DFT results

Zr₂B₂Bi in R3̄m, no. 166 by rev-vdW-DF2 -> crystal density 8.70 g/cm3, decomposition energy (negative if stable) 156 meV per atom, D(EF) 0.52 per eV per atom